First-principles data

Crystal  Case  Method  Remark  Result
the gas-phase reaction SnH3(NMe2) → SnH4 + MeN=CH2  -  PBE0-D3(BJ)  not checked against measurements  enthalpy change of the reaction at 298 K 86.1 kJ mol⁻¹; ΔS_rxn at 298 K and 1 bar 139 J/(mol K)
gas-phase reaction MoOF4 + B(OH)(OSiH3)2 → MoO(OB(OSiH3)2)F3 + HF  second reactant: a molecular model of boron's hydroxyl; surface modeled: silica  r2SCAN-D4//ωB97X-D3(BJ)  not checked against measurements; the new group bends back onto the metal, which a surface may not allow  ΔH of reaction at 298 K 12.8 kJ mol⁻¹